Computed values

According to PBEsol, the Zr_Sc defect in Rh9HfSc2 (P4/mmm) (1 out of 8) has a substitution energy of -0.40 eV. At the vdW-DF2 level, the Au_Ag defect (site 3 of 4) in Cu5Ag4 (P3m1) (doped with 3.57% gold) shows a density of states within about 0.4 eV of the Fermi level of 0.303 states/eV per atom. According to SevenNet-l3i5 (machine-learned potential), ordered W0.75Mo0.25 (P4/nmm) has a volume of 16.1 Å³/atom. At the PBEsol level, the neutral Sn_Ag defect in SnAg4La (F-43m) (24-atom cell, chemical potentials of the pure elements) shows a defect formation energy of 0.29 eV. According to optB88-vdW, Ga5PtRh4 (P4/mmm) has a density of states within about 0.2 eV of the Fermi level of 0.371 states/eV per atom. At the PET-OMAD-S (machine-learned potential) level, a two-dimensional crystal of Ta3Te2 (I4/mmm) (1 ML) (remark: doubtful: it includes the strain energy of another functional's geometry) shows an energy of formation of -0.26 eV/atom. According to Stillinger-Weber (force field), CdHg2SSeTe (Imm2) has an energy of mixing from Cd3SSeTe and Hg3SSeTe in the Imm2 structure of -17.5 meV/atom. According to PBEsol, a neutral Ge vacancy in SrRh6Ge3Si (P-6m2) (33-atom cell, from the pure elements) has a defect formation energy of 3.76 eV. At the AM05 level, the neutral Va_C defect (site 2 of 3) in V2Zr4C3N3 (P3m1) (supercell of 36 atoms) shows a density of states within about 0.4 eV of the Fermi level of 0.524 states/eV per atom, a spin polarisation near the Fermi level of 16.30 %, a net spin moment of the cell of 2.508 μB and a largest spin moment on one atom of 0.828 μB. According to PET-OMat-S+D3(BJ) (machine-learned potential), MgGeN2 (P2_1/c) has a lowest optical phonon at the zone centre (negative if imaginary) of 121.7 cm⁻¹. According to r2SCAN, Pd6Pt6S23Cl (Cm) has a largest spin moment on one atom of 0.188 μB. According to PBEsol, In8AlGaP6Sb4 (C2) has an energy of mixing from In4AlP3Sb2 and In4GaP3Sb2 in the Imm2 structure of 0.356 meV/atom. According to HSE06, ordered Mg0.2Cd0.8S0.6Se0.4(11-20) (R3m) (6.3 Å slab) has an electron affinity of 3.63 eV. At the MEAM (force field) level, Zr8Cu (I4/mmm) shows a volume of 21.9 Å³/atom. At the PET-OMat-S+D3(BJ) (machine-learned potential) level, the neutral v_Au defect in AuRb4ICl2 (P2/m) (32-atom cell, chemical potentials of the pure elements) shows a defect formation energy of 0.40 eV. At the PBEsol+DMFT level, ordered CrTa0.5Nb0.5C2 (R-3m) shows a largest lasting moment of a d shell in the paramagnet of 1.076 μB and a largest instantaneous moment of a d shell of 2.140 μB. According to rev-vdW-DF2, a sheet of InGaSSe (Cm) (3 layers) has a mean electron mass of 0.39 m_e. According to LDA, TaZr5AsN5 (P1) (middle one of the dopant pairs) (remark: doubtful: it includes the strain energy of another functional's geometry) has an interaction energy of the pair (negative for attraction) of -1.143 eV. According to PBEsol, Th2NAsO (P2/m) has a mean distance from N to its 4 nearest neighbours of 2.379 Å. At the LDA+SOC level, AgPt2Mg4(10-11) (R-3m) (11.5 Å slab) shows a work function of 3.69 eV. At the PBEsol level, the neutral v_Al defect (next to 8 Al, 2 Sc and 2 Ti) in Al6TiSc (P4/mmm) (32-atom cell, chemical potentials of the pure elements) shows a defect formation energy of 1.32 eV. At the r2SCAN level, the Mn_Al defect (next to 6 Al and 8 Ru) in Al3Ru2 (I4/mmm) (1 out of 15) shows a substitution energy of 1.01 eV. At the HSE06 level, the neutral v_F defect (site 2 of 3) in monoclinic YKRb2F6 (supercell of 40 atoms) shows a calculated widest gap near the Fermi level of 6.551 eV, a calculated gap between filled and empty levels of 1.207 eV, a net spin moment of the cell of 1 μB and a largest spin moment on one atom of 0.045 μB. According to HSE06, Ga5ZnAg6 (C2/m) has a density of states within about 0.4 eV of the Fermi level of 0.276 states/eV per atom.